First-principles data

GGA-PBE gives an ultrathin sheet of ordered GeTe0.5Se0.5 an average electron effective mass of 0.12 m_e.